Computed values

Co2 Fe3 Zr1 (space group Imm2, orthorhombic) | PBEsol | net magnetic moment μ 1.46 μ_B/atom
Fe5 In1 (space group P-3m1, trigonal) | optB88-vdW | net magnetic moment μ 1.92 μ_B/atom
Al1 Co2 La1 (space group R-3m, rhombohedral), with the lattice vectors of LaPd2Al | PBEsol | net magnetic moment μ 0.33 μ_B/atom
Ba3 Ni1 O4 (space group R-3c, rhombohedral), under uniaxial strain of +2.4% in the [11-20] direction | TASK | net magnetic moment μ 0.25 μ_B/atom
antiperovskite Mn4N (space group Pm-3m), at 3 GPa | HSE06 | net magnetic moment μ 3.07 μ_B/atom [observed: Mn4N (Pm-3m) at ambient pressure: saturation moment per atom 0.2 μB]
Mg2Sc2MoWO8 (space group C2/m), +1.5% uniaxial strain along [010] | vdW-DF2 (remark: not the ground state; doubtful: the run may have ended in a false, metastable or unconverged electronic or spin state) | net magnetic moment μ 0.00 μ_B/atom
Ag2 Co1 Se4 Sn1 (space group I-4, tetragonal) | TASK (remark: not the ground state) | net magnetic moment μ 0.38 μ_B/atom
Ga1 Na1 O4 V1 (space group I-4, tetragonal) | LDA | net magnetic moment μ 0.14 μ_B/atom
NbFeCoSi (space group F-43m) | PBEsol | net magnetic moment μ 0.49 μ_B/atom
Fe1 Hf4 (space group I4/m, tetragonal), under 6 GPa pressure | LDA | net magnetic moment μ 0.00 μ_B/atom
Pb2NiN2 (space group Fmmm) | r²SCAN | net magnetic moment μ 0.00 μ_B/atom
Co1 Cr1 Ta2 (space group Fm-3m, cubic) | HSE06 | net magnetic moment μ 0.31 μ_B/atom
TlFeB2O6 (space group R-3), on the lattice of InFeB2O6 | mTASK | net magnetic moment μ 0.50 μ_B/atom
Co1 Ni1 Si2 Zr1 (space group I-4m2, tetragonal), under uniaxial strain of +2% in the [001] direction | HSE06 | net magnetic moment μ 0.33 μ_B/atom
B2 Fe3 Mn1 (space group Fmm2, orthorhombic) | optB86b-vdW | net magnetic moment μ 1.11 μ_B/atom
NdHI2 (space group P63/mmc), +0.75% shear strain between [11-20] and [0001] | r2SCAN+SOC | net magnetic moment μ 0.75 μ_B/atom
GdIr2Si2 (space group I4/mmm), +2% biaxial strain in the (001) plane, other dimensions held | HSEsol | net magnetic moment μ 0.00 μ_B/atom
Ga2 Mn1 Ni3 (space group P-3m1, trigonal), -0.75% (0001) biaxial strain | HSE06 | net magnetic moment μ 1.03 μ_B/atom
Ga1 In1 Mn2 (space group P4/mmm, tetragonal), with the lattice vectors of Ti2InGa | PBEsol | net magnetic moment μ 1.46 μ_B/atom
Al1 Cd1 Cr1 F6 (space group P312, trigonal), with the lattice vectors of CrCdInF6 | PBEsol | net magnetic moment μ 0.33 μ_B/atom
Co3 Ni2 Pd1 (space group P-6m2, hexagonal), -1% (11-20) biaxial strain | r2SCAN+rVV10 | net magnetic moment μ 1.25 μ_B/atom
antiperovskite Co3MgC | rVV10 | net magnetic moment μ 0.22 μ_B/atom
Fe1 Ga1 (space group Pm-3m, cubic) | r2SCAN+rVV10 | net magnetic moment μ 1.11 μ_B/atom
BaCoAsO6 (space group P312) | PBEsol | net magnetic moment μ 0.22 μ_B/atom
MoIrNiZn (space group I-4m2), on the lattice of TaIrNiZn | r²SCAN | net magnetic moment μ 0.24 μ_B/atom
Bi1 Co2 K3 O6 (space group C2/m, monoclinic) | AM05 (remark: not the ground state) | net magnetic moment μ 0.50 μ_B/atom
Cr1 F6 Pb1 (space group R-3, rhombohedral), with the lattice vectors of CaCrF6 | PBEsol | net magnetic moment μ 0.25 μ_B/atom
CoMn2Ni (space group P4/mmm), on the lattice of CoPt2Ni | HISS | net magnetic moment μ 2.73 μ_B/atom
Mo2 Pt1 Re1 S8 (space group P-6m2, hexagonal) | rVV10 | net magnetic moment μ 0.04 μ_B/atom
Co2 Rh1 Ti3 (space group P4/mmm, tetragonal) | r²SCAN (remark: doubtful) | net magnetic moment μ 0.40 μ_B/atom
Ti2CoSi (space group F-43m), on the lattice of Ti2CoGa | HSEsol (remark: doubtful) | net magnetic moment μ 0.75 μ_B/atom
Co2 Y1 Zn3 (space group Cmmm, orthorhombic) | EV93 | net magnetic moment μ 0.34 μ_B/atom